[hybrid DFT (HSE06)] rhombohedral TaSi3CGe3 in R3m: computed band gap = 0.00 eV
[hybrid DFT (HSE06)] Ru3As7P5 in P1: computed band gap = 1.48 eV
[hybrid DFT (HSE06)] tetragonal ZrW2Mo5 in I4/mmm, using the TaW2Mo5 cell parameters: computed band gap = 0.00 eV
[WC] orthorhombic RuIr3 in Pmmm: computed band gap = 0.00 eV
[hybrid DFT (HSE06)] monoclinic ordered Rb0.5K0.5PF4 in C2: computed band gap = 6.04 eV
[DFT (r2SCAN)] trigonal ordered NbZr0.5Ti0.5N2 in P3m1: computed band gap = 0.00 eV
[DFT-LDA] In5As3S3 in Pmm2 (remark: doubtful: the gap is so narrow that the bands may be crossed or inverted): computed band gap = 0.09 eV
[DFT (r2SCAN)] tetragonal ZrGeSb in P4/nmm: computed band gap = 0.00 eV
[HISS] triclinic Pt2Te2ClF3 in P1: computed band gap = 2.52 eV
[DFT (r2SCAN)] monoclinic AuAlS2 in P2/c, uniaxial strain ε = +1.5% along [001]: computed band gap = 1.04 eV
[DFT (r2SCAN)] orthorhombic VPt5 in Cmmm, using the TiPt5 cell parameters: computed band gap = 0.00 eV
[hybrid DFT (HSE06)] Y2PBi in P4/nmm: computed band gap = 0.00 eV
[MS-B86bl] CsCl-type LiPd, +3% equibiaxial strain in (111): computed band gap = 0.00 eV
[hybrid DFT (HSE06)] rhombohedral MnSiO3 in R-3, +1.6% equibiaxial strain in (0001): computed band gap = 5.11 eV
[LAK] tetragonal ZnCu2Cl4 in I-42m, at 16 GPa: computed band gap = 2.35 eV
[PBEsol+DMFT] cubic MnGa12 in Im-3: computed band gap = 0.00 eV
[M05] Ba2MgO2Cl2 in C2/m: computed band gap = 6.30 eV
[DFT (r2SCAN)] monoclinic GaAl4As2N3 in C2, using the GaAl4P2N3 cell parameters: computed band gap = 1.35 eV
[hybrid DFT (HSE06)] Ru3Si in P4/mmm: computed band gap = 0.00 eV
[GLLB-SC] tetragonal ordered Mg0.25Zn0.25Hg0.5S in I-42m, using the MgCdHg2S4 cell parameters: computed band gap = 1.76 eV
[DFT (PBEsol)] tetragonal BeCdGe2As4 in I-4: computed band gap = 0.30 eV
[r2SCAN+rVV10] Ge3SSe5 in P3m1: computed band gap = 0.00 eV
[DFT (r2SCAN)] tetragonal Sc4Co in I4/m, +0.5% equibiaxial strain in (100): computed band gap = 0.00 eV
[optB86b-vdW] monoclinic Sn3SSe2 in C2/m: computed band gap = 0.00 eV